crystal & space group & system & theory & volume per atom [A^3/atom] \\
\hline
Fe3 In4 & #12 & at 12 GPa & PBEsol & 16.1 \\
ZrGaNi6 & P4/mmm & - & HSE06 & 11.9 \\